DFT results

1. orthorhombic Au4InSn2 [Pbam, orthorhombic], point defect Pt_Au (next to 2 Au, 2 In and 3 Sn), 1 in every 16 substituted: AM05 (remark: doubtful: it includes the strain energy of another functional's geometry) substitution energy -0.36 eV
2. orthorhombic CaCu2O3 [Pmmn, orthorhombic], point defect K_Ca, 1 in every 8 substituted: GGA-PBEsol substitution energy 3.55 eV
3. C15 TiCr2, point defect Y_Ti, 1 in every 8 substituted: PET-OMat-S (machine-learned potential) substitution energy 2.01 eV
4. L12 TaRh3, point defect Nb_Rh, 1 in every 24 substituted: rMS-RPBEl (remark: doubtful: it includes the strain energy of another functional's geometry) substitution energy 1.03 eV
5. orthorhombic LiH2OCl [Pmma, orthorhombic], point defect S_Cl, 1 in every 8 substituted: r2SCAN+rVV10 substitution energy 3.23 eV
6. L10 AuCu [P4/mmm], Li substituting for Au, 1 in 16: HSE substitution energy -0.48 eV
7. tetragonal SrTiO3 [I4/mcm], Te substituting for Ti, 1 in 8: GAM substitution energy 6.76 eV
8. cubic barium tin oxide [Pm-3m, cubic], point defect Er_Ba, 1 in every 8 substituted: MS-B86bl (remark: doubtful: it includes the strain energy of another functional's geometry) substitution energy -0.15 eV
9. Mg2Hg2ZnS5 [Cm], As substituting for S (next to 2 Hg, 1 Mg and 1 Zn), 1 in 15: GGA-PBEsol substitution energy 2.17 eV
10. tetragonal tristrontium silicate [P4/ncc, tetragonal], point defect Se_O (5-fold site), 1 in every 20 substituted: GGA-PBEsol substitution energy 3.19 eV
11. triclinic Pt4S3Se4Te [P1, triclinic], point defect As_S (site 2 of 3), 1 in every 6 substituted: HSE06+D3(BJ) substitution energy 0.17 eV
12. L12 NbRu3, point defect Pt_Ru, 1 in every 24 substituted: SG4 (remark: doubtful: it includes the strain energy of another functional's geometry) substitution energy -1.15 eV
13. Heusler MnFe2Si, point defect As_Fe, 1 in every 16 substituted: GGA-PBEsol substitution energy 2.73 eV
14. triclinic NbSe2IBr [P-1, triclinic], point defect Te_I, 1 in every 6 substituted: rVV10 substitution energy 1.50 eV
15. monoclinic Au3Ag7In2 [P2/m, monoclinic], point defect Sn_In, 1 in every 4 substituted: r²SCAN substitution energy 0.24 eV
16. monoclinic CsHPtF6 [C2, monoclinic], point defect Ga_Pt, 1 in every 4 substituted: GGA-PBEsol substitution energy -4.28 eV